formula & space group & lab value & theory & birefringence (ne − no) \\
\hline
anatase-type ZrO2 & #141 & ZrO2 (baddeleyite, P21/c): size of the birefringence 0.07 (greatest minus least index) & PBEsol & -0.048 \\
LaLuV2O8 & #119 & - & PBEsol & 0.210 \\
CdAlGaS4 & #82 & - & PBEsol & -0.023 \\
Al6PN5 & #157 & - & PBEsol & 0.087 \\
Ga3BP4 & #215 & - & PBEsol & 0.000 \\